| Compound | Symmetry | Method | Remark | ΔEf [eV/atom] |
|---|---|---|---|---|
| V₃S₅Se | P3m1, No. 156 | HSE06+D3(BJ) | doubtful: it includes the strain energy of another functional's geometry | -1.06 |
| CdCuZn2Se4 | I-42m | DFT (r2SCAN) | - | -0.61 |
| MgGa₂HfO₆ | R3, No. 146 | DFT (PBEsol) | - | -2.59 |
| Na₂Ni₅Ge₄O₁₄ | P1̄, No. 2 | PBE+U | - | -1.72 |
| FePt₂B | Pnma, No. 62 | DFT (r2SCAN) | doubtful: it includes the strain energy of another functional's geometry | -0.18 |
| ordered TiTe₀.₅Se₀.₅ | P6̄m2, No. 187 | BEEF-vdW | - | -0.76 |
| Mg₅Ir₆Al | Immm, No. 71 | vdW-DF-cx | - | -0.37 |
| YSc₂Te₃ | P3̄m1, No. 164 | hybrid DFT (HSE06) | doubtful: it includes the strain energy of another functional's geometry | -1.32 |
| Li₃AgY₄Se₈ | P3̄m1, No. 164 | AM05 | doubtful: it includes the strain energy of another functional's geometry | -1.62 |
| Pt₂HfGe₂ | I4/mmm, No. 139 | DFT-LDA | doubtful: it includes the strain energy of another functional's geometry | -0.37 |
| YBiO₃ | P3̄m1, No. 164 | DFT (PBEsol) | - | -2.42 |
| MoW₂Ge | Ama2, No. 40 | WC | doubtful: it includes the strain energy of another functional's geometry | 0.05 |
| CsHgZnSe2 | Cmme | DFT (r2SCAN) | - | -0.72 |
| Cs₂TaCl₄I₂ | I4/mmm, No. 139 | hybrid DFT (HSE06) | - | -1.54 |
| SrCaSnP₂ | Cmc2₁, No. 36 | DFT (PBEsol) | - | -0.83 |
| CuAgSiSSe2 | P21 | DFT-LDA | doubtful: it includes the strain energy of another functional's geometry | -0.28 |
| WRhCoCu | F4̄3m, No. 216 | hybrid DFT (HSE06) | doubtful: it includes the strain energy of another functional's geometry | 0.04 |
| Au₂GaBSe₄ | Ama2, No. 40 | DFT (r2SCAN) | doubtful: it includes the strain energy of another functional's geometry | -0.12 |
| In₂AlP₂As | Cm, No. 8 | DFT (PBEsol) | - | -0.30 |
| C2H5F6N2Sb | P21/c | PBEsol+D3(BJ) | doubtful: it includes the strain energy of another functional's geometry | -1.21 |
| KAuSe₂O₈ | P1̄, No. 2 | DFT (r2SCAN) | doubtful: it includes the strain energy of another functional's geometry | -0.78 |
| InNbO4 | Cc | r²SCAN+rVV10 | - | -2.50 |
| Cs2PdHg2Cl8 | C2/m | r²SCAN+rVV10 | - | -1.34 |
| ordered Sn₀.₁₈₇₅Ge₀.₇₅Si₀.₀₆₂₅ | R3m, No. 160 | TM | doubtful: it includes the strain energy of another functional's geometry | 0.06 |